r²SCAN predicts that a Nb substitutional on Hf (Nb$_\text{Hf}$) in non-crystalline Hf–Si–O (16.7 at.% Hf, 16.7 at.% Si and 66.7 at.% O) (mean over sites, Fermi level at the valence band's top, against bcc Nb and hcp Hf) (remark: the same calculation in HSE06 failed its lab check; a learned potential made the glass) has a defect formation energy (q = +1) of 0.19 eV, a defect formation energy (q = 0) of 3.32 eV and a defect formation energy (q = -1) of 7.35 eV.

r²SCAN gives an Ag interstitial defect (Ag$_\text{i}$) in non-crystalline Sr–Ti–O (20 at.% Sr, 20 at.% Ti and 60 at.% O) (mean over sites, Fermi level at the valence band's top, against fcc Ag) (remark: the same calculation in HSE06 failed its lab check; a learned potential made the glass) a defect formation energy (q = +3) of -1.27 eV, a defect formation energy (q = +2) of -0.93 eV, a defect formation energy (q = +1) of -0.56 eV, a defect formation energy (q = 0) of 2.66 eV and a defect formation energy (q = -1) of 5.85 eV.

r²SCAN predicts that Si on O's site in amorphous HfO2 (mean over sites, Fermi level at the valence band's top, against Si and O2 molecules) (remark: the same calculation in HSE06 failed its lab check; a learned potential made the glass) has a defect formation energy (q = +2) of 1.66 eV, a defect formation energy (q = +1) of 4.77 eV, a defect formation energy (q = 0) of 7.65 eV, a defect formation energy (q = -1) of 11.34 eV and a defect formation energy (q = -2) of 14.93 eV.

r²SCAN gives a Cl substitutional on O (Cl$_\text{O}$) in non-crystalline In–O (40 at.% In and 60 at.% O) (mean over sites, Fermi level at the valence band's top, against Cl2 molecules and O2 molecules) (remark: the same calculation in HSE06 failed its lab check; a learned potential made the glass) a defect formation energy (q = +1) of 0.43 eV.

HSE06 gives a F substitutional on O (F$_\text{O}$) in non-crystalline La–Si–O (18.2 at.% La, 18.2 at.% Si and 63.6 at.% O) (mean over sites, Fermi level at the valence band's top, against F2 molecules and O2 molecules) (remark: this method failed its lab check; a learned potential made the glass; the carrier often lies away from the defect) a defect formation energy (q = 0) of 1.01 eV and a defect formation energy (q = -1) of 5.52 eV.

r²SCAN gives a La substitutional on Ti (La$_\text{Ti}$) in non-crystalline Ti–O (33.3 at.% Ti and 66.7 at.% O) (mean over sites, Fermi level at the valence band's top, against double hcp La and ω-Ti) (remark: the same calculation in HSE06 failed its lab check; a learned potential made the glass) a defect formation energy (q = 0) of 1.75 eV and a defect formation energy (q = -1) of 2.14 eV.

r²SCAN gives a Mg substitutional on Hf (Mg$_\text{Hf}$) in non-crystalline Al–Hf–O (25 at.% Al, 12.5 at.% Hf and 62.5 at.% O) (mean over sites, Fermi level at the valence band's top, against hcp Mg and hcp Hf) (remark: the same calculation in HSE06 failed its lab check; a learned potential made the glass) a defect formation energy (q = 0) of 6.25 eV, a defect formation energy (q = -1) of 7.25 eV and a defect formation energy (q = -2) of 7.98 eV.

r²SCAN gives a N substitutional on O (N$_\text{O}$) in non-crystalline Nb–O (28.6 at.% Nb and 71.4 at.% O) (mean over sites, Fermi level at the valence band's top, against N2 molecules and O2 molecules) (remark: the same calculation in HSE06 failed its lab check; a learned potential made the glass) a defect formation energy (q = +1) of 3.00 eV, a defect formation energy (q = 0) of 5.05 eV and a defect formation energy (q = -1) of 6.07 eV.

r²SCAN gives a Gd substitutional on Zr (Gd$_\text{Zr}$) in non-crystalline Zr–O (33.3 at.% Zr and 66.7 at.% O) (mean over sites, Fermi level at the valence band's top, against hcp Gd and ω-Zr) (remark: the same calculation in HSE06 failed its lab check; a learned potential made the glass) a defect formation energy (q = 0) of 2.83 eV and a defect formation energy (q = -1) of 3.16 eV.

r²SCAN gives a Hf substitutional on Ge (Hf$_\text{Ge}$) in non-crystalline Ge–O (33.3 at.% Ge and 66.7 at.% O) (mean over sites, Fermi level at the valence band's top, against hcp Hf and Ge) (remark: the same calculation in HSE06 failed its lab check; a learned potential made the glass; only 2 of 6 sites gave a value) a defect formation energy (q = -1) of -0.52 eV.

r²SCAN predicts that an As substitutional on Si (As$_\text{Si}$) in non-crystalline Hf–Si–N–O (18.2 at.% Hf, 18.2 at.% Si, 18.2 at.% N and 45.5 at.% O) (mean over sites, Fermi level at the valence band's top, against black As and Si) (remark: the same calculation in HSE06 failed its lab check in oxides; a learned potential made the glass) has a defect formation energy (q = +1) of 3.77 eV, a defect formation energy (q = 0) of 5.96 eV and a defect formation energy (q = -1) of 6.48 eV.

r²SCAN gives a N-on-O antisite (N$_\text{O}$) in non-crystalline Si–N–O (36.4 at.% Si, 18.2 at.% N and 45.5 at.% O) (mean over sites, Fermi level at the valence band's top, against N2 molecules and O2 molecules) (remark: the same calculation in HSE06 failed its lab check in oxides; a learned potential made the glass) a defect formation energy (q = +1) of 5.36 eV, a defect formation energy (q = 0) of 5.20 eV and a defect formation energy (q = -1) of 6.48 eV.

HSE06 gives Cl on N's site in amorphous AlN (mean over sites, Fermi level at the valence band's top, against Cl2 molecules and N2 molecules) (remark: this method failed its lab check in oxides; a learned potential made the glass) a defect formation energy (q = +2) of -1.34 eV.

r²SCAN predicts that a Li substitutional on Zn (Li$_\text{Zn}$) in non-crystalline Zn–Sn–O (20 at.% Zn, 20 at.% Sn and 60 at.% O) (mean over sites, Fermi level at the valence band's top, against bcc Li and hcp Zn) (remark: the same calculation in HSE06 failed its lab check; a learned potential made the glass) has a defect formation energy (q = 0) of 0.36 eV and a defect formation energy (q = -1) of 0.54 eV.

HSE06 predicts that F on O's site in amorphous MgAl2O4 (mean over sites, Fermi level at the valence band's top, against F2 molecules and O2 molecules) (remark: this method failed its lab check; a learned potential made the glass; the carrier often lies away from the defect) has a defect formation energy (q = -1) of 6.30 eV.

HSE06 gives a H substitutional on O (H$_\text{O}$) in non-crystalline Ta–O (28.6 at.% Ta and 71.4 at.% O) (mean over sites, Fermi level at the valence band's top, against H2 molecules and O2 molecules) (remark: this method failed its lab check; a learned potential made the glass) a defect formation energy (q = +1) of 0.71 eV, a defect formation energy (q = 0) of 5.07 eV and a defect formation energy (q = -1) of 9.56 eV.